{"compound": "hydroxylated monoclinic HfO2(001), with 7.6 bridging OH per nm², then modified (OH replaced by Br: 5.7 per nm²)", "system": "recoil ejection of HfBr from the surface, kick along the outward normal to the group HfBr as a whole with ligands that it shared with its neighbours, which has 4 Hf-O, 1 Hf-Br and 1 Br-Hf bonds to the surface and whose Hf lies 2.67 Å below the highest atom, 1.06 nm² cell at 0 K", "method": "r2SCAN molecular dynamics", "remark": "not checked against measurements; may be off, as the trajectory didn't conserve energy well", "estimated outward kinetic energy Ek retained by HfBr2O after ejection by a recoil of 15.82 eV [eV]": 0.74}